DFT results

Crystal, Space group, System, Theory, Electron affinity [eV]
Hf₂PtSe₄Te₂, -, "neutral Te antisite on the Se site (Te_{Se}) (site 2 of 4) in a sheet, periodic cell with 27 atoms", r2SCAN meta-GGA, 4.61
Cs₂PoI₆(111), "Fm3̄m, No. 225", 20.3 Å thin film, DFT (PBEsol), 4.27
ordered InSe₀.₅S₀.₅, "Imm2, No. 44", "atomically thin sheet, layer count 1", HSE06+D3(BJ), 4.12
GaAl₄P₂As₃(100), "I4̄m2, No. 119", 5.9 Å thin film, HSE06 hybrid DFT, 4.89
KCNS, -, "slab model of the (010) surface, ≈13 Å thick, S → O substitution at the outermost S sites", HSE06@PBE, 1.06
InTeS, P21/c, "(010) surface, 10.4 Å film", HSE12, 4.34
Cs₃VO₂S₂(100), "Imm2, No. 44", 16.3 Å thin film, r2SCAN meta-GGA, 1.59
BaSrSeTe(112̄0), "R3m, No. 160", 7.0 Å thin film, DFT (PBEsol), 2.63
NaIBr₂(112̄0), "P6₃/mmc, No. 194", 4.6 Å thin film, DFT (PBEsol), 4.48
InGa₃Al₂As₆(100), "C2, No. 5", 6.1 Å thin film, r2SCAN meta-GGA, 4.77
Pb₂GeBr₆, "P3̄1m, No. 162", "atomically thin sheet, 4 monolayers", HSE03, 3.79
Cs₂ThH₂S₄(110), "P1̄, No. 2", 6.5 Å thin film, r2SCAN meta-GGA, 1.89
Zr₂N₂O(010), "C2/m, No. 12", 8.5 Å thin film, DFT-LDA, 3.58
Pb3Sn2SeTe4, I4/mmm, "(100) surface, 8.9 Å film", r2SCAN meta-GGA, 3.89
SrCaZnAs₂(010), "Cmc2₁, No. 36", 8.2 Å thin film, HSE06 hybrid DFT, 1.86
Cs2IrOCl5, Cmcm, "(001) surface, 12.9 Å film", DFT (PBEsol), 5.28